DFT results

| Formula | Case | Method | Remark | Result |
|---|---|---|---|---|
| amorphous InGaO_x (In/Ga = 3/1) | O atom (bonded to 3 In at 2.09 to 2.10 Å), quenched structure 7, no defects | HSE06 on r²SCAN geometries | such values missed their lab check; a learned potential made the glass | C_Q(¹⁷O) 3.92 MHz |
| amorphous GaZnO_x (Ga/Zn = 5/1) | O atom (bonded to 2 Ga and 1 Zn at 1.82 to 2.00 Å), quenched structure 6, no defects | HSE06 on r²SCAN geometries | such values missed their lab check; a learned potential made the glass | C_Q(¹⁷O) 5.99 MHz |
| amorphous InZnO_x (In/Zn = 1/5) | O atom (bonded to 1 In and 3 Zn; 3.39 Å from the defect) at interstitial H (charge -1; as H on metal; nearest metals Zn at 1.7 Å, Zn at 1.7 Å, Zn at 2.6 Å, In at 2.6 Å and In at 3.3 Å) | HSE06 on r²SCAN geometries | such values missed their lab check; a learned potential made the glass; usually not the lowest form at this charge | C_Q(¹⁷O) -2.01 MHz |
| amorphous oxide with a metal composition of In:Ga:Zn = 3:2:1 | O atom (bonded to 3 In; 2.54 Å from the defect) at interstitial H (charge -1; as H on metal; nearest metals In at 1.9 Å, In at 2.2 Å, In at 2.7 Å, In at 2.8 Å and Ga at 2.9 Å) | LAK on r²SCAN geometries | such values missed their lab check; a learned potential made the glass; usually not the lowest form at this charge | C_Q(¹⁷O) 3.94 MHz |
| amorphous InZnO_x (In/Zn = 1/3) | O atom (bonded to 2 In and 2 Zn; to 2 In and 1 Zn without the defect; 3.83 Å from the defect) at interstitial H (charge +1; as a hydroxyl; nearest metals Zn at 2.3 Å, Zn at 2.4 Å, Zn at 2.5 Å, Zn at 2.8 Å and In at 3.3 Å) | LAK on r²SCAN geometries | such values missed their lab check; a learned potential made the glass; includes a lasting rearrangement of the glass; the sign means little, as η is near 1 | C_Q(¹⁷O) -2.61 MHz |
| amorphous oxide with a metal composition of In:Ga:Zn = 2:3:1 | O atom (bonded to 2 Ga and 1 Zn at 1.82 to 2.02 Å), quenched structure 7, no defects | r2SCAN meta-GGA | such values missed their lab check; a learned potential made the glass | C_Q(¹⁷O) 5.98 MHz; η (EFG) 0.12 |
| amorphous GaZnO_x (Ga/Zn = 2/1) | O atom (bonded to 3 Ga at 1.86 to 1.88 Å) (the 2nd highest in coupling of 3 such), quenched structure 8, no defects | r2SCAN meta-GGA | such values missed their lab check; a learned potential made the glass | C_Q(¹⁷O) 5.51 MHz; η (EFG) 0.07 |
| amorphous InZnO_x (In/Zn = 2/1) | O atom (neighbours Zn at 1.91 Å (which has 5 O), Zn at 1.96 Å (4 O), In at 2.12 Å (5 O); 2.52 Å from the defect) at interstitial H (charge -1; as H on metal; nearest metals Zn at 1.8 Å, In at 1.9 Å, Zn at 2.3 Å, Zn at 2.9 Å and In at 3.5 Å) | HSE06 on r²SCAN geometries | such values missed their lab check; a learned potential made the glass; usually not the lowest form at this charge | C_Q(¹⁷O) 2.84 MHz; η (EFG) 0.52 |
| amorphous In-Ga-Zn oxide (In:Ga:Zn = 1:1:4) | O atom (bonded to 2 In and 2 Zn at 1.94 to 2.20 Å), defect-free, quenched sample 5 | HSE06 on r²SCAN geometries | such values missed their lab check; a learned potential made the glass | C_Q(¹⁷O) 3.57 MHz |
| amorphous In-Ga-Zn oxide (In:Ga:Zn = 2:1:2) | O atom (bonded to 2 In, 1 Ga and 1 Zn; 3.48 Å from the defect) at an O vacancy holding one H (charge -1; as H on metal; the missing O was bonded to 3 In and 1 Zn; nearest metals In at 1.8 Å, In at 2.2 Å, Zn at 2.2 Å, In at 2.3 Å and Zn at 3.7 Å) | HSE06 on r²SCAN geometries | such values missed their lab check; a learned potential made the glass; it may ionize in a larger cell; metals trap two of the electrons, and in HSE06 such forms are almost never as stable as charge +1 | C_Q(¹⁷O) -3.78 MHz |
| amorphous InGaO_x (In/Ga = 1/5) | O atom (bonded to 1 In and 2 Ga; 2.60 Å from the defect) at interstitial H (charge -1; as H on metal; nearest metals Ga at 1.6 Å, Ga at 1.7 Å, Ga at 2.7 Å, Ga at 3.1 Å and Ga at 3.1 Å) | HSE06 on r²SCAN geometries | such values missed their lab check; a learned potential made the glass; usually not the lowest form at this charge | C_Q(¹⁷O) 5.80 MHz |
| amorphous GaZnO_x (Ga/Zn = 1/5) | O atom (bonded to 1 Ga and 3 Zn at 1.83 to 2.04 Å), quenched structure 6, no defects | HSE06 on r²SCAN geometries | such values missed their lab check; a learned potential made the glass | C_Q(¹⁷O) 2.83 MHz |
| amorphous oxide with a metal composition of In:Ga:Zn = 10:1:1 | O atom (bonded to 4 In; 2.63 Å from the defect) at interstitial H (charge -1; as a hydroxyl; nearest metals Zn at 2.5 Å, In at 2.6 Å, In at 2.8 Å, In at 2.9 Å and In at 3.3 Å) | HSE06 on r²SCAN geometries | such values missed their lab check; a learned potential made the glass; it may ionize in a larger cell; metals trap two of the electrons, and in HSE06 such forms are almost never as stable as charge +1 | C_Q(¹⁷O) 2.89 MHz |
| amorphous GaZnO_x (Ga/Zn = 1/1) | O atom (bonded to 3 Zn; 3.15 Å from the defect) at an O vacancy (charge 0; the missing O was bonded to 1 Ga and 2 Zn; nearest metals Ga at 1.5 Å, Zn at 1.6 Å, Zn at 1.8 Å, Zn at 2.9 Å and Zn at 3.8 Å) | LAK on r²SCAN geometries | such values missed their lab check; a learned potential made the glass | C_Q(¹⁷O) 5.01 MHz |
| amorphous GaZnO_x (Ga/Zn = 1/2) | O atom (bonded to 1 Ga and 2 Zn at 1.82 to 1.96 Å) (the lower in coupling of 2 such), quenched structure 5, no defects | HSE06 on r²SCAN geometries | such values missed their lab check; a learned potential made the glass | C_Q(¹⁷O) 5.02 MHz |
| amorphous oxide with a metal composition of In:Ga:Zn = 3:1:2 | O atom (bonded to 1 Ga and 3 Zn; 3.80 Å from the defect) at interstitial H (charge +1; as a hydroxyl; nearest metals Zn at 2.5 Å, In at 2.5 Å, In at 2.8 Å, In at 2.9 Å and Ga at 2.9 Å) | r2SCAN meta-GGA | such values missed their lab check; a learned potential made the glass | C_Q(¹⁷O) -3.06 MHz; η (EFG) 0.48 |